w-ZnO with a 180° domain wall on (112̄0), inversion domain wall, armchair type
functional: HSE06 on r²SCAN+rVV10 geometries
remark: not checked against measurements; small changes of the gap are unreliable
theoretical electronic band gap (of a single domain, on the supercell's k-mesh): 2.5 eV
theoretical electronic band gap (with the walls, on the supercell's k-mesh): 2.5 eV
VBM shift relative to a single domain: 0.03 eV
CBM shift with respect to the single domain: 0.03 eV

W native oxide, modeled as a-WO₃ with 4.1 OH/nm², reaction O-H* + HfCp2Cl2 → O-Hf(C5H5)Cl2* + CpH (HfCp2Cl2 = dichlorobis(cyclopentadienyl)hafnium), 1.46 nm² surface unit cell, gas-phase pressure of 10 Pa
functional: transition-state theory on r²SCAN+rVV10
remark: this method missed its lab check on sticking probabilities; a lower path may exist; one patch of a glass that a learned potential made; with estimated vibrations
common logarithm of the net per-site reaction rate in s⁻¹ at 150 °C, competition from other reactions ignored: -5.5
common logarithm of the net per-site reaction rate in s⁻¹ at 250 °C, competition from other reactions ignored: -4.9
common logarithm of the net per-site reaction rate in s⁻¹ at 350 °C, competition from other reactions ignored: -4.4
common logarithm of the net per-site reaction rate in s⁻¹ at 450 °C, competition from other reactions ignored: -4.1

gas-phase reaction ZnMe(Me-amd) → Zn(Me-amd) + Me, Me-amd: N,N'-dimethylacetamidinato
functional: r²SCAN-D4//PBE0-D3(BJ)
remark: the same calculation in ωB97M-V missed its lab check
bond-breaking enthalpy at 298 K: 286.2 kJ/mol

wurtzite AlN with Mg on 2.08% of the cation sites and O on 2.08% of the anion sites, stress-free, one quasi-random Al47MgN47O cell, uniform polarization reversal through the layered hexagonal structure
functional: r2SCAN meta-GGA
remark: the same calculation in r2SCAN+rVV10 missed its lab check; real films switch at far lower fields
E_c,int from the path's maximum slope, forward direction: 31.2 MV/cm
intrinsic switching field from the maximum slope of the energy path, backward: 31.2 MV/cm

gas-phase dissociative ionization e⁻ + InMe(O2CH) → In(O2CH) + CH3⁺ + 2 e⁻
functional: CCSD(T)//ωB97X-D3(BJ)
remark: not checked against measurements
thermochemical threshold at 0 K: 10.48 eV

4H-SiC, boron atom occupying a silicon lattice site, 4H polytype, charge 0, spin 1/2, on the hexagonal site of Si, about Cs symmetry, nucleus: Si with 4 C at 1.86 to 1.89 Å, 1.86 Å from the atom with the most spin, mean of 2 alike
functional: PBEsol on HSE06 geometries
remark: the isotropic part lacks core polarization
²⁹Si Fermi contact term: 17.7 MHz
anisotropic part b of the silicon-29 hyperfine interaction (where A∥ = a + 2b): 0.22 MHz

bare Ru(0001), reaction HfCp(OMe)3 → Hf(C5H5)(OMe)2* + OMe* (HfCp(OMe)3 = (cyclopentadienyl)trimethoxohafnium) at a full inhibitor layer of acetic acid (bound by AcOH → C2H3O2* + ½ H2; 7.6 per nm²), less one molecule per cell,, 1.57 nm² cell, gas at 10 Pa
functional: transition-state theory on rev-vdW-DF2//r²SCAN+rVV10
remark: not checked against measurements; a product has no bond to the surface, and might desorb; an unconfirmed saddle; the inhibitors move aside, over an unknown barrier; the product can fall back, so it assumes a further step that takes 1 s; with estimated vibrations
common logarithm of the net per-site reaction rate in s⁻¹ at 150 °C, competition from other reactions ignored: -22.7
common logarithm of the net per-site reaction rate in s⁻¹ at 250 °C, competition from other reactions ignored: -19.4
common logarithm of the net per-site reaction rate in s⁻¹ at 350 °C, competition from other reactions ignored: -17.2

Si-alloyed polar Pca2₁ ZrO₂ with Si on 6.25% of cation sites, mechanically free, single Zr₃₀Si₂O₆₄ SQS, monodomain, long axis as 1, polarization as 3, sign of P taken from the fluorite reference
functional: r2SCAN meta-GGA
remark: not checked against measurements; the polar phase is strongly distorted
elastic stiffness C44: 76 GPa
elastic stiffness C55: 19 GPa
elastic stiffness C66: 79 GPa

P42/nmc tetragonal ZrO₂:N (3.12% of anion sites) with charge-compensating V_O (1.56% of O sites), epitaxially constrained to the polar phase's -2% biaxially strained (001) plane, in its own most stable orientation, Zr₃₂O₆₁N₂ cell
functional: DFT (PBEsol)
remark: not checked against measurements
shortest cell edge in the pseudocubic setting: 4.953 angstrom
median of the three pseudocubic lattice parameters: 5.146 angstrom
largest pseudocubic lattice parameter: 5.178 angstrom

amorphous In-Ga-O with In:Ga = 1:1, O atom (bonded to 2 In and 2 Ga; 3.49 Å from the defect) at interstitial H (charge -1; as a hydroxyl; nearest metals Ga at 2.5 Å, Ga at 2.5 Å, Ga at 2.5 Å, In at 2.5 Å and Ga at 3.1 Å)
functional: LAK on r²SCAN geometries
remark: such values missed their lab check; a learned potential made the glass; metals trap two of the electrons, and in HSE06 such forms are almost never as stable as charge +1; includes a lasting rearrangement of the glass
C_Q (e²qQ/h) of ¹⁷O: -2.45 MHz

the reaction AlCpCl* → Al(Cp)* + Cl* on Al/Sc-terminated Al3Sc(111)
functional: harmonic transition-state theory on RPBE//rev-vdW-DF2
log10 k_fwd (s⁻¹) at 200 °C: 13.0
log10 k_fwd (s⁻¹) at 300 °C: 13.1
log10 k_fwd (s⁻¹) at 400 °C: 13.1
log10(k_rev/s⁻¹) at 300 °C, per site at unit coverages: 9.3

aqueous conversion of [In(C9H6NO)(H2O)4]²⁺ (octahedral, singlet, ligand bound by 1 phenolic O and 1 ring N) to [In(C9H7NO)(OH)(H2O)4]²⁺ (octahedral, singlet, ligand bound by 1 phenolic O, protonated at ring N), balanced by liquid water; ligand, in any protonation state: 8-hydroxyquinolinate
functional: r²SCAN-D4/SMD//B3LYP-D4 with no outer waters
remark: not checked against measurements; a structure keeps a stray imaginary mode
standard free energy change ΔG° at 25 °C: 26.1 kJ/mol